Relaxed structures from a DFT study of Zn on Si's site at the 30° Shockley partial in Si (Fd-3m)

They can include metastable forms and reference structures, such as a clean host or a free molecule. Learned potentials proposed many of the starting structures, and made any amorphous part.

The defect in the dipole's cell (Si575Zn), relaxed in r2SCAN:
576
Lattice="20.5541 -18.8822 0.9265 19.5229 18.8822 -0.7957 0 0 15.3992" pbc="T T T"
Si 11.992 9.044 -0.335
Si 27.569 9.821 -0.259
Si 16.499 5.894 -0.159
Si 25.383 6.668 -0.172
Si 25.363 9.017 -0.182
Si 14.232 9.825 -0.215
Si 14.262 12.199 -0.211
Si 21.017 2.74 -0.051
Si 16.549 3.536 -0.091
Si 23.225 3.528 -0.073
Si 23.172 5.881 -0.126
Si 18.726 6.669 -0.129
Si 18.709 9.025 -0.146
Si 20.933 9.806 -0.137
Si 20.945 12.163 -0.108
Si 23.164 12.949 -0.131
Si 16.51 12.958 -0.126
Si 23.202 15.305 -0.063
Si 16.584 15.317 -0.048
Si 18.821 16.107 -0.018
Si 12.38 -0.41 0.139
Si 14.55 0.392 0.064
Si 21.115 0.386 0.057
Si 25.746 -2.75 0.238
Si 30.26 -3.4 0.34
Si 12.423 -2.779 0.267
Si 10.29 -6.038 0.44
Si 10.286 -3.729 0.439
Si 30.299 -5.791 0.456
Si 8.05 -6.729 0.559
Si 5.884 -2.772 0.674
Zn 32.525 -2.728 0.706
Si 5.957 -0.391 0.852
Si 3.793 0.412 0.945
Si 39.56 -0.408 1.077
Si 37.369 0.394 1.132
Si 4.069 2.767 1.166
Si 6.337 3.537 1.243
Si 6.382 5.903 1.315
Si 32.828 -0.433 1.485
Si 33.114 3.592 1.465
Si 33.134 5.935 1.499
Si 8.631 6.665 1.509
Si 28.701 6.712 1.618
Si 28.689 9.05 1.637
Si 10.88 9.884 1.553
Si 9.188 -0.624 1.718
Si 10.95 2.699 1.676
Si 30.908 2.858 1.672
Si 13.135 5.889 1.669
Si 26.504 5.892 1.741
Si 15.365 6.678 1.749
Si 15.357 9.043 1.721
Si 13.173 3.523 1.755
Si 26.547 3.539 1.793
Si 19.843 5.881 1.805
Si 22.06 6.663 1.799
Si 22.04 9.016 1.785
Si 17.592 9.814 1.775
Si 24.256 9.798 1.752
Si 24.258 12.147 1.776
Si 17.614 12.174 1.802
Si 19.844 12.955 1.826
Si 24.475 0.388 1.936
Si 17.678 2.746 1.857
Si 24.348 2.742 1.851
Si 19.896 3.526 1.863
Si 19.901 15.312 1.903
Si 22.124 16.109 1.886
Si 15.594 -0.399 2.038
Si 22.269 -0.402 1.972
Si 28.827 -0.38 1.953
Si 11.247 0.371 2.035
Si 17.799 0.392 1.999
Si 17.97 -16.119 2.111
Si 20.194 -15.32 2.088
Si 20.173 -3.537 2.108
Si 15.724 -2.754 2.127
Si 22.389 -2.755 2.111
Si 20.241 -12.963 2.158
Si 15.821 -12.166 2.218
Si 22.471 -12.178 2.169
Si 15.821 -9.815 2.237
Si 22.486 -9.819 2.195
Si 18.036 -9.03 2.196
Si 24.718 -9.038 2.237
Si 18.013 -6.676 2.18
Si 24.708 -6.676 2.212
Si 13.571 -5.909 2.246
Si 20.23 -5.892 2.166
Si 13.527 -3.554 2.193
Si 26.891 -3.52 2.208
Si 29.117 -2.712 2.248
Si 26.939 -5.883 2.28
Si 9.174 -2.884 2.33
Si 30.885 0.603 2.338
Si 29.206 -9.83 2.386
Si 11.389 -9.072 2.357
Si 11.377 -6.732 2.376
Si 31.444 -6.6 2.414
Si 6.946 -5.958 2.503
Si 6.966 -3.619 2.549
Si 33.682 -5.786 2.578
Si 33.833 -3.37 2.723
Si 7.261 0.369 2.7
Si 36.088 -2.741 2.834
Si 2.724 -0.404 2.864
Si 0.535 0.403 2.921
Si 36.318 -0.389 3.074
Si 34.156 0.426 3.209
Si 7.481 2.711 3.15
Si 34.21 2.796 3.356
Si 32.028 6.709 3.441
Si 9.75 3.443 3.531
Si 9.755 5.837 3.467
Si 11.99 9.057 3.506
Si 29.789 3.709 3.559
Si 29.787 6.02 3.554
Si 11.988 6.669 3.563
Si 27.584 9.806 3.59
Si 14.221 9.861 3.612
Si 14.239 12.254 3.618
Si 14.316 2.74 3.721
Si 27.649 2.764 3.721
Si 16.493 5.89 3.688
Si 23.183 5.88 3.721
Si 18.721 6.668 3.72
Si 25.394 6.671 3.674
Si 18.708 9.026 3.702
Si 25.37 9.021 3.666
Si 20.933 9.808 3.712
Si 20.951 12.165 3.74
Si 16.499 12.97 3.723
Si 23.173 12.951 3.717
Si 27.689 0.398 3.844
Si 21.025 2.741 3.797
Si 16.541 3.53 3.76
Si 23.234 3.526 3.774
Si 16.588 15.325 3.838
Si 23.224 15.309 3.782
Si 18.954 -0.397 3.914
Si 25.517 -0.4 3.912
Si 14.437 0.389 3.945
Si 21.158 0.388 3.894
Si 18.819 16.114 3.851
Si 21.281 -16.112 4.006
Si 23.523 -15.318 4.025
Si 19.053 -2.751 4.023
Si 12.225 -0.428 4.045
Si 16.897 -15.307 4.064
Si 16.924 -12.953 4.126
Si 23.579 -12.959 4.097
Si 19.142 -12.169 4.093
Si 19.147 -9.814 4.118
Si 21.37 -9.032 4.118
Si 21.349 -6.676 4.1
Si 16.901 -5.894 4.106
Si 23.574 -5.897 4.123
Si 16.846 -3.541 4.051
Si 23.515 -3.542 4.06
Si 12.416 -2.775 4.123
Si 25.733 -2.747 4.095
Si 25.821 -12.181 4.158
Si 25.846 -9.814 4.175
Si 14.713 -9.034 4.172
Si 14.692 -6.684 4.159
Si 28.095 -6.647 4.232
Si 30.353 -3.431 4.244
Si 12.509 -9.84 4.254
Si 28.086 -9.028 4.286
Si 10.247 -5.919 4.297
Si 30.335 -5.819 4.322
Si 10.228 -3.557 4.302
Si 8.049 -6.729 4.41
Si 5.926 -2.791 4.516
Si 32.641 -2.696 4.643
Si 6.137 -0.428 4.639
Si 3.93 0.394 4.75
Si 30.923 0.626 4.774
Si 39.513 -0.402 4.972
Si 4.087 2.758 5.006
Si 32.981 -0.379 5.086
Si 37.325 0.411 5.053
Si 6.35 3.524 5.077
Si 6.388 5.893 5.156
Si 33.131 3.624 5.294
Si 33.141 5.958 5.349
Si 30.928 2.88 5.402
Si 8.633 6.654 5.355
Si 10.875 9.856 5.411
Si 10.922 2.685 5.54
Si 13.124 5.88 5.518
Si 28.697 6.717 5.517
Si 28.689 9.054 5.512
Si 13.157 3.51 5.607
Si 26.54 3.545 5.644
Si 19.845 5.882 5.65
Si 26.499 5.897 5.599
Si 15.355 6.68 5.588
Si 22.063 6.663 5.643
Si 22.04 9.015 5.632
Si 15.348 9.052 5.554
Si 17.589 9.811 5.62
Si 24.256 9.796 5.6
Si 24.255 12.144 5.63
Si 17.611 12.17 5.647
Si 28.97 -0.356 5.705
Si 17.683 2.745 5.699
Si 24.342 2.744 5.71
Si 19.898 3.527 5.708
Si 19.845 12.954 5.67
Si 22.138 16.109 5.73
Si 15.629 -0.4 5.842
Si 17.825 0.392 5.818
Si 24.438 0.39 5.832
Si 19.913 15.31 5.753
Si 20.193 -15.312 5.948
Si 22.242 -0.402 5.852
Si 17.967 -16.105 5.978
Si 20.242 -12.956 6.012
Si 22.47 -12.17 6.023
Si 22.489 -9.811 6.046
Si 18.039 -9.025 6.049
Si 18.013 -6.673 6.034
Si 20.229 -5.891 6.019
Si 13.532 -3.558 6.041
Si 20.169 -3.536 5.962
Si 26.919 -3.508 6.047
Si 15.727 -2.755 5.967
Si 22.384 -2.755 5.965
Si 11.089 0.351 5.985
Si 15.829 -12.154 6.065
Si 15.824 -9.806 6.089
Si 24.723 -9.03 6.089
Si 24.715 -6.667 6.062
Si 13.576 -5.912 6.089
Si 26.95 -5.875 6.13
Si 29.16 -2.69 6.107
Si 29.203 -9.844 6.237
Si 11.389 -9.073 6.184
Si 11.38 -6.736 6.178
Si 31.444 -6.642 6.291
Si 9.149 -2.876 6.309
Si 6.941 -5.961 6.358
Si 6.95 -3.624 6.427
Si 33.69 -5.878 6.489
Si 33.737 -3.512 6.596
Si 36.002 -2.755 6.679
Si 2.789 -0.404 6.665
Si 0.598 0.402 6.737
Si 7.094 0.395 6.654
Si 9.144 -0.622 6.963
Si 36.162 -0.394 6.953
Si 7.45 2.726 7.021
Si 33.955 0.426 7.091
Si 34.163 2.786 7.2
Si 9.746 5.835 7.322
Si 32.029 6.716 7.295
Si 9.733 3.446 7.388
Si 29.846 3.549 7.403
Si 29.829 5.908 7.403
Si 11.983 6.656 7.416
Si 11.991 9.036 7.362
Si 27.57 9.82 7.441
Si 16.498 5.893 7.527
Si 25.382 6.67 7.527
Si 18.708 9.025 7.549
Si 25.364 9.018 7.517
Si 14.232 9.816 7.476
Si 14.259 12.184 7.489
Si 27.841 0.418 7.643
Si 14.329 2.74 7.566
Si 21.015 2.741 7.648
Si 27.657 2.764 7.564
Si 16.548 3.536 7.601
Si 23.223 3.53 7.626
Si 23.172 5.882 7.573
Si 18.725 6.668 7.566
Si 20.933 9.805 7.56
Si 20.945 12.161 7.588
Si 23.165 12.948 7.567
Si 16.502 12.956 7.572
Si 23.207 15.304 7.637
Si 25.629 -0.396 7.731
Si 16.563 15.315 7.661
Si 18.808 16.107 7.686
Si 12.38 -0.411 7.837
Si 18.908 -0.397 7.776
Si 14.55 0.392 7.762
Si 21.112 0.387 7.755
Si 21.296 -16.113 7.852
Si 16.865 -15.314 7.92
Si 23.535 -15.321 7.867
Si 23.584 -12.962 7.942
Si 19.134 -12.173 7.945
Si 21.353 -6.674 7.949
Si 16.834 -3.538 7.902
Si 23.529 -3.535 7.903
Si 19.039 -2.75 7.873
Si 25.757 -2.746 7.937
Si 16.911 -12.958 7.979
Si 25.826 -12.19 8.003
Si 19.146 -9.816 7.969
Si 25.846 -9.821 8.024
Si 14.707 -9.036 8.025
Si 21.37 -9.032 7.968
Si 14.682 -6.685 8.013
Si 16.891 -5.892 7.958
Si 23.579 -5.893 7.971
Si 12.424 -2.78 7.966
Si 12.494 -9.821 8.108
Si 28.084 -9.036 8.136
Si 28.087 -6.655 8.086
Si 10.292 -6.04 8.142
Si 10.288 -3.731 8.139
Si 30.326 -3.439 8.124
Si 30.324 -5.831 8.183
Si 8.052 -6.73 8.259
Si 5.889 -2.774 8.374
Si 32.598 -2.715 8.526
Si 5.957 -0.392 8.553
Si 3.793 0.41 8.649
Si 39.556 -0.408 8.778
Si 37.363 0.395 8.843
Si 4.067 2.765 8.868
Si 6.335 3.532 8.943
Si 32.823 -0.385 9.02
Si 6.378 5.896 9.016
Si 33.115 3.601 9.166
Si 33.134 5.94 9.201
Si 8.626 6.651 9.21
Si 28.7 6.715 9.323
Si 28.689 9.053 9.341
Si 10.875 9.843 9.261
Si 9.189 -0.626 9.418
Si 10.95 2.695 9.375
Si 30.906 2.866 9.37
Si 13.135 5.883 9.367
Si 26.503 5.896 9.441
Si 15.37 6.661 9.439
Si 15.364 9.018 9.407
Si 13.172 3.519 9.454
Si 26.543 3.544 9.491
Si 19.841 5.882 9.503
Si 22.059 6.663 9.498
Si 22.039 9.016 9.483
Si 17.593 9.806 9.47
Si 24.255 9.797 9.451
Si 24.258 12.146 9.475
Si 17.615 12.166 9.497
Si 19.844 12.951 9.522
Si 28.826 -0.379 9.649
Si 24.467 0.391 9.634
Si 17.676 2.749 9.554
Si 24.345 2.745 9.55
Si 19.894 3.528 9.562
Si 19.902 15.308 9.598
Si 22.125 16.106 9.583
Si 15.594 -0.398 9.738
Si 22.264 -0.4 9.671
Si 11.248 0.369 9.735
Si 17.798 0.395 9.698
Si 17.966 -16.118 9.815
Si 20.191 -15.321 9.79
Si 20.166 -3.537 9.803
Si 15.723 -2.753 9.827
Si 22.38 -2.754 9.801
Si 20.24 -12.964 9.859
Si 15.821 -12.162 9.92
Si 22.47 -12.179 9.87
Si 15.821 -9.813 9.939
Si 22.485 -9.819 9.895
Si 18.036 -9.029 9.896
Si 24.718 -9.04 9.937
Si 18.012 -6.676 9.88
Si 24.705 -6.678 9.912
Si 13.571 -5.908 9.947
Si 20.228 -5.891 9.865
Si 13.526 -3.554 9.894
Si 26.895 -3.527 9.904
Si 26.936 -5.89 9.985
Si 9.175 -2.886 10.031
Si 29.123 -2.708 9.985
Si 30.888 0.606 9.983
Si 29.199 -9.849 10.09
Si 11.39 -9.072 10.063
Si 11.378 -6.733 10.079
Si 31.447 -6.658 10.141
Si 6.946 -5.959 10.203
Si 6.968 -3.62 10.249
Si 33.7 -5.91 10.334
Si 33.741 -3.548 10.436
Si 7.261 0.366 10.4
Si 36.013 -2.783 10.523
Si 2.72 -0.407 10.566
Si 0.527 0.396 10.624
Si 36.288 -0.43 10.758
Si 34.12 0.359 10.881
Si 7.48 2.707 10.851
Si 34.197 2.743 11.04
Si 32.03 6.697 11.149
Si 9.749 3.435 11.232
Si 9.752 5.827 11.169
Si 11.991 9.031 11.215
Si 29.79 3.705 11.26
Si 29.788 6.014 11.258
Si 11.987 6.652 11.266
Si 14.24 9.789 11.317
Si 27.583 9.807 11.292
Si 14.271 12.144 11.324
Si 14.316 2.74 11.422
Si 27.646 2.767 11.416
Si 16.493 5.889 11.39
Si 23.181 5.881 11.421
Si 18.721 6.667 11.42
Si 25.392 6.672 11.375
Si 18.708 9.024 11.401
Si 25.369 9.022 11.366
Si 20.932 9.807 11.411
Si 20.95 12.164 11.438
Si 16.504 12.944 11.424
Si 23.173 12.95 11.415
Si 27.683 0.402 11.538
Si 21.023 2.742 11.496
Si 16.541 3.53 11.46
Si 23.232 3.528 11.474
Si 16.57 15.302 11.511
Si 23.224 15.308 11.48
Si 18.805 16.101 11.535
Si 18.951 -0.394 11.614
Si 25.511 -0.4 11.605
Si 14.437 0.389 11.645
Si 21.156 0.389 11.595
Si 21.275 -16.118 11.707
Si 23.518 -15.323 11.726
Si 23.499 -3.545 11.746
Si 19.051 -2.749 11.721
Si 12.226 -0.428 11.746
Si 16.879 -15.327 11.765
Si 16.915 -12.969 11.826
Si 23.574 -12.964 11.798
Si 19.134 -12.178 11.793
Si 19.142 -9.821 11.818
Si 21.364 -9.037 11.817
Si 21.343 -6.681 11.798
Si 16.901 -5.895 11.806
Si 23.566 -5.901 11.82
Si 16.845 -3.541 11.751
Si 12.416 -2.775 11.824
Si 25.709 -2.749 11.776
Si 25.817 -12.188 11.858
Si 25.841 -9.821 11.876
Si 14.712 -9.036 11.874
Si 14.692 -6.685 11.861
Si 28.085 -6.661 11.935
Si 12.511 -9.849 11.96
Si 28.08 -9.04 11.987
Si 10.247 -5.918 11.998
Si 30.325 -5.845 12.028
Si 10.228 -3.557 12.003
Si 30.332 -3.458 11.976
Si 8.048 -6.729 12.112
Si 5.925 -2.792 12.215
Si 6.136 -0.43 12.339
Si 32.628 -2.774 12.377
Si 3.929 0.391 12.449
Si 30.928 0.583 12.44
Si 39.492 -0.414 12.669
Si 37.293 0.379 12.746
Si 4.086 2.756 12.706
Si 32.971 -0.45 12.777
Si 6.348 3.521 12.776
Si 6.385 5.889 12.857
Si 33.132 3.568 12.995
Si 30.925 2.84 13.091
Si 33.143 5.918 13.053
Si 8.63 6.649 13.055
Si 10.871 9.849 13.111
Si 10.922 2.684 13.241
Si 13.126 5.876 13.224
Si 28.698 6.713 13.219
Si 28.689 9.051 13.213
Si 13.158 3.507 13.31
Si 26.54 3.544 13.343
Si 26.499 5.896 13.298
Si 15.36 6.668 13.3
Si 22.061 6.663 13.344
Si 15.355 9.032 13.271
Si 22.038 9.015 13.333
Si 17.592 9.805 13.323
Si 24.254 9.796 13.301
Si 24.253 12.144 13.33
Si 17.618 12.164 13.349
Si 28.959 -0.369 13.387
Si 17.682 2.748 13.403
Si 24.342 2.743 13.409
Si 19.898 3.528 13.41
Si 19.844 5.883 13.351
Si 19.848 12.951 13.371
Si 19.909 15.308 13.441
Si 22.134 16.107 13.424
Si 15.63 -0.4 13.543
Si 17.825 0.394 13.52
Si 24.44 0.389 13.532
Si 20.177 -15.326 13.647
Si 22.243 -0.403 13.551
Si 17.949 -16.133 13.676
Si 20.232 -12.968 13.711
Si 22.461 -12.179 13.723
Si 22.481 -9.82 13.745
Si 18.035 -9.032 13.748
Si 18.01 -6.678 13.734
Si 20.226 -5.894 13.718
Si 13.534 -3.558 13.742
Si 20.168 -3.538 13.66
Si 26.861 -3.519 13.722
Si 15.729 -2.755 13.668
Si 22.383 -2.756 13.662
Si 11.089 0.351 13.686
Si 15.823 -12.17 13.765
Si 15.821 -9.817 13.789
Si 24.714 -9.038 13.788
Si 24.703 -6.677 13.759
Si 13.576 -5.912 13.789
Si 26.932 -5.884 13.827
Si 29.073 -2.706 13.786
Si 29.199 -9.851 13.939
Si 11.389 -9.075 13.884
Si 11.38 -6.737 13.878
Si 31.443 -6.652 13.995
Si 9.147 -2.875 14.008
Si 6.939 -5.96 14.058
Si 33.714 -5.947 14.149
Si 6.947 -3.623 14.127
Si 33.763 -3.619 14.293
Si 36.001 -2.802 14.363
Si 2.784 -0.405 14.361
Si 0.59 0.396 14.428
Si 7.094 0.396 14.353
Si 9.144 -0.621 14.662
Si 36.149 -0.439 14.659
Si 7.451 2.727 14.721
Si 33.921 0.306 14.829
Si 34.142 2.711 14.918
Si 9.747 5.838 15.023
Si 32.03 6.703 14.989
Si 9.734 3.448 15.089
Si 29.851 3.529 15.097
Si 29.831 5.893 15.099
Si 11.984 6.662 15.118
Si 27.85 0.416 15.34
Si 14.33 2.74 15.268
Si 27.656 2.759 15.261
Si 25.634 -0.399 15.429
Si 21.292 -16.118 15.548
Si 18.91 -0.398 15.477
Si 16.842 -15.349 15.619
Si 23.532 -15.324 15.565
Si 23.581 -12.965 15.64
Si 19.123 -12.188 15.645
Si 21.349 -6.679 15.648
Si 16.837 -3.539 15.603
Si 23.522 -3.537 15.605
Si 19.044 -2.752 15.574
Si 16.899 -12.982 15.678
Si 25.823 -12.193 15.702
Si 19.14 -9.827 15.668
Si 25.841 -9.825 15.722
Si 14.707 -9.04 15.723
Si 21.364 -9.038 15.668
Si 14.681 -6.688 15.712
Si 16.891 -5.895 15.657
Si 23.576 -5.896 15.671
Si 12.495 -9.83 15.804
Si 28.077 -9.036 15.832
Si 28.082 -6.658 15.778
